Calculated properties

formula & space group & case & method & remark & result \\
\hline
reaction of Si(NH$_2$)(OH)$_2$-NH$_2$ (SiN cluster model) with liquid water to break the Si-N bond & - & 3 additional explicit water molecules, pure water, associative pathway, not the lowest one found & ωB97M-V/SMD//B3LYP-D4 & this method missed its lab check; ωB97M-V's Si-N barriers are far below those from measured etch rates & Gibbs energy barrier at 25 °C (largest rise from the reactants or any minimum reached first) 61.5 kJ/mol \\
gaseous AsCl2(OtBu)⁻ & - & doublet, anion of: (tert-butoxy)dichloroarsine & ωB97X-D3(BJ) & - & zero-point energy 3.484 eV \\
gaseous SiCl(OSiH3) & - & name: chloro(siloxo)silicon & B2GP-PLYP-D3(BJ)//ωB97X-D3(BJ) & not checked against measurements & vertical ionization energy 9.77 eV; adiabatic ionization energy 8.97 eV; vertical electron affinity 0.30 eV; adiabatic electron affinity 0.64 eV; anion vertical detachment energy 0.96 eV \\
AsGa & F-43m & beryllium on the gallium sublattice at the Ga-core 90° Shockley partial dislocation, Burgers vector 1/6⟨112⟩, line along ⟨110⟩, glide plane (111), core structure: glide set, with the double-period reconstruction, one defect per 16.0 Å of line & r²SCAN & this method missed its lab check in Si; includes the potential of a charged line, which depends on the cell & binding energy to the dislocation (positive if they attract, Fermi level 0.21 eV above the valence band) 0.64 eV; binding energy to the dislocation (positive if they attract, Fermi level 0.82 eV above the valence band) -0.23 eV \\
β-Si$_3$N$_4$(0001) surface with 6.0 OH groups and 6.0 NH groups per nm² & - & etch step (*N)2(*NH)Si(OH) + H2O(g) → (*N)2Si(OH)2···*NH2 (H2O adding across the Si-N back bond (to *NH), with a neighbouring group of the surface as the proton's relay), 1.50 nm² supercell & transition-state theory on HSE06-D3(BJ)//r2SCAN+rVV10 & r2SCAN+rVV10 missed its lab check on barriers; the surface is metastable, as it has a lower form & log10 of the rate of crossing the barrier in s⁻¹ (from the gas at 1 Torr, per free site, 25 °C) -21.0; log10 of the rate of crossing the barrier in s⁻¹ (from the gas at 1 Torr, per free site, 250 °C) -11.6; log10 of the rate of crossing the barrier in s⁻¹ (from the gas at 1 Torr, per free site, 600 °C) -6.5; log10 of the rate constant of crossing the barrier in s⁻¹ (from the adsorbed state, 25 °C) -19.2; log10 of the rate constant of crossing the barrier in s⁻¹ (from the adsorbed state, 250 °C) -6.1; log10 of the rate constant of crossing the barrier in s⁻¹ (from the adsorbed state, 600 °C) 0.7 \\
(001)-oriented polar orthorhombic Hf$_{0.5}$Zr$_{0.5}$O$_2$ (space group Pca2_1) between short-circuited (110)-oriented tungsten electrodes & - & 8 cation planes thick, ordered alloy, bcc W strained to fit the film, abrupt single-domain model, polarization counted from cubic fluorite, with 1/2 F added for each outermost cation at its top interface, at the top electrode & PBEsol on r2SCAN+rVV10 geometries & the same calculation in r2SCAN+rVV10 missed its lab check; includes any change in the interface's bonding & change in the electron barrier on polarization switching (pointing away from the electrode minus toward it) -0.47 eV \\
amorphous In-Zn oxide (In:Zn = 1:3) & - & In atom (with a share of the trapped electrons; neighbours O at 2.20, 2.25, 2.26, 2.27 and 2.38 Å; nearest metal Zn at 2.72 Å; 2.13 Å from the defect) at an O vacancy holding one H (charge -1; as H on metal; the missing O was bonded to 1 In and 3 Zn; nearest metals Zn at 1.5 Å, Zn at 2.0 Å, Zn at 2.1 Å, In at 2.1 Å and In at 3.5 Å) & HSE06 ΔSCF on r2SCAN geometries & not checked against measurements; a learned potential made the glass; it may ionize in a larger cell; metals trap two of the electrons, and in HSE06 such forms are almost never as stable as charge +1; without the cell's charged background, about 0.2 eV higher per unit of positive charge & core-level In 3d binding-energy shift (relative to its element's mean in the defect-free film) -0.43 eV \\
rock salt ZnO with Ca on 4.17% of the cation sites & - & stress-free, one quasi-random Zn46Ca2O48 cell & r2SCAN+rVV10 & not checked against measurements & lattice constant a 4.276 Å \\
AlN & - & Ba at the Al position (Ba$_{\mathrm{Al}}$), -1 charge state, excluding phonon scattering by free carriers, isotropic average & PBEsol (partly with r2SCAN force constants) + T-matrix and Boltzmann transport & the same calculation in r2SCAN missed its lab check on dopants that give free carriers; the defect's scattering is probably a little low; from a small supercell, whose images affect the defect strongly & threshold defect concentration (lowering the lattice thermal conductivity at 300 K by 10%) 1.5e+18 cm⁻³; threshold defect concentration (lowering the lattice thermal conductivity at 300 K by 50%) 3.1e+19 cm⁻³ \\
bare Ru(0001) & - & reaction Hf(NMe2)4 → C8H23HfN4* + H* (by C-H scission; Hf(NMe2)4 = tetrakis(dimethylamido)hafnium) at a full inhibitor layer of 2,2,6,6-tetramethyl-3,5-heptanedione (enol) (bound by Hthd → C11H19O2* + ½ H2; 1.9 per nm²), less one molecule per cell,, 1.57 nm² cell & r2SCAN+rVV10 & - & Bader charge of the reacting Ru atom at the transition state 0.06 e; Bader charge of the reacting C atom at the transition state 0.34 e; Bader charge of the reacting H atom at the transition state -0.12 e \\
gaseous InMe(OtBu)⁻ & - & singlet, anion of: (tert-butoxo)(methyl)indium & ωB97X-D3(BJ) & - & Hirshfeld charge on the In atom -0.03 e; Hirshfeld charge on the methyl ligand -0.40 e; Hirshfeld charge on the tert-butoxo ligand -0.57 e \\
polar orthorhombic HfO$_2$ with Si substituting for 6.25% of the cations & - & (111)-oriented film at -2% epitaxial strain, biaxial, one Hf$_{30}$Si$_2$O$_{64}$ special quasirandom structure, uniform switching in which polar layers become spacers and vice versa & HSE06 on r2SCAN+rVV10 geometries & not checked against measurements; may be too low, as this method's own top may lie elsewhere; another path to the same state is lower & switching barrier 9.2 meV per formula unit \\
a-InGaZnO (In:Ga:Zn = 2:2:1) & - & O atom (bonded to 1 In, 2 Ga and 1 Zn at 1.88 to 2.32 Å), non-defective cell, melt-quench realization 5 & r²SCAN & such values missed their lab check; a learned potential made the glass & quadrupole coupling C_Q of ¹⁷O 2.67 MHz; field-gradient asymmetry η 0.60 \\
hydroxylated monoclinic ZrO2(-111), with 4.5 bridging OH per nm² & - & bis(ethylcyclopentadienyl)ruthenium adsorbed on a full inhibitor layer of aniline (bound by aniline + OH* → C6H6N* + H2O; 2.3 per nm²), 1.33 nm² cell & rev-vdW-DF2//r2SCAN+rVV10 & not checked against measurements & molecular adsorption energy (negative if bound) -0.86 eV \\
Ge(100)-(2×1), with one H on each dimer atom & - & etch step (*Ge)2(*GeH)GeH + HBr(g) → (*Ge)2GeHBr + *GeH2 (HBr breaking the Ge-Ge dimer bond), 1.28 nm² cell & transition-state theory on RPBE//r2SCAN+rVV10 & r2SCAN+rVV10 missed its lab check on barriers; a lower path may exist & log10 of the rate of crossing the barrier in s⁻¹ (from the gas at 1 Torr, per free site, 25 °C) -20.2; log10 of the rate of crossing the barrier in s⁻¹ (from the gas at 1 Torr, per free site, 250 °C) -10.2; log10 of the rate of crossing the barrier in s⁻¹ (from the gas at 1 Torr, per free site, 600 °C) -4.7 \\
H$_2$O + Cl → HCl + OH reaction with all species adsorbed on Mo(321) & - & - & rev-vdW-DF2 & not checked against measurements & reaction energy (each species adsorbed separately) 1.06 eV \\